CdPdF₄ (P2₁/c, #14) was studied in PBEsol, where its bandwidth W of the frontier d states equals 1.07 eV, its maximum hopping amplitude t_max of the frontier d bands equals 0.187 eV and its on-site energy spread within the frontier d manifold equals 0.01 eV.
TbCrO3 (Pnma) (bands: r2scan) was studied in r2SCAN, where its bandwidth W of the frontier d states equals 1.64 eV, its maximum hopping amplitude t_max of the frontier d bands equals 0.191 eV, its dimension of the network formed by the dominant hoppings tij equals 3 and its on-site energy spread within the frontier d manifold equals 0.07 eV.